SiO2 on polar 4H-SiC surfaces, added C atom (bonded to 1 H at 1.10 Å, 1 O at 1.47 Å and 2 Si at 1.84 to 1.97 Å; 1.0 Å into the amorphous SiO2 from the interface at the Si face (0001) of 4H-SiC) at interstitial C (charge 0; 1.0 Å into the amorphous SiO2 from the interface at the Si face (0001) of 4H-SiC) in a stack
functional: HSE06
remark: one small model of the interface; a bond of the stack has broken
q_C (IAO, ground state): -0.56 e